Simulation summary

## ordered Ta₀.₅Nb₀.₅Co₃Al₂ (Pmm2)
r²SCAN results
magnetization M: 0.36 μB per atom

## HgMn₂SeTe₂ (P3m1)
PW91 results
remark: not the ground state
magnetization M: 1.65 μB per atom

## Nb₄Se₈V (P6₃/mmc), at 4 GPa
r²SCAN results
magnetization M: 0.14 μB per atom

## O₂V (Pnma)
SCAN results
magnetization M: 0.33 μB per atom

## GdKO₆Sn₂ (P4/mmm)
rSCAN results
magnetization M: 0.70 μB per atom

## FLi₂MnO₂ (Cc), -2% biaxial strain in the (001) plane
r²SCAN results
magnetization M: 0.67 μB per atom

## ordered In₀.₅Al₀.₅VO₄ (P-3m1)
PBE+U results
magnetization M: 0.00 μB per atom

## Co₁₁Pd (Pmm2), at 10 GPa
LDA results
magnetization M: 1.42 μB per atom

## O₅RbV₂ (Pmmn)
LAK results
magnetization M: 0.12 μB per atom

## NbO₄V (Cmmm)
LDA results
magnetization M: 0.29 μB per atom

## CrF₂ (P2₁/c), +2.25% uniaxial strain along [100]
PBEsol+U results
magnetization M: 1.33 μB per atom

## Se₄VW (P-6m2), on the lattice of TaWSe4
PBE+D3(BJ) results
magnetization M: 0.15 μB per atom